| crystal | space group | theory | result |
|---|---|---|---|
| CsC2AsH6Se2 | C2/c | HSE06 hybrid DFT | computed E_g^dir 3.46 eV; computed SOC-corrected band gap 3.42 eV; density 2.81 g/cm^3; energy above the convex hull of competing phases 63 meV atom⁻¹ |
| CaP | P-62m | the study of doping limits (r2SCAN, against HSE06's band edges) | n-type doping limit below the conduction band minimum -0.669 eV; lowest Fermi level attainable by p-type doping, referenced to the VBM -1.06 eV |
| Ir5 Mo3 | Amm2 | r2SCAN meta-GGA | density 17.82 g/cm^3; energy above the convex hull of competing phases 3 meV atom⁻¹; cohesive energy per atom 6.92 eV per atom; Fermi-level density of states 0.62 per eV per atom |
| Be2GeSiP4 | I-4 | r2SCAN meta-GGA | density 2.95 g/cm^3; energy above the convex hull of competing phases 1 meV atom⁻¹; cohesive energy per atom 4.11 eV per atom |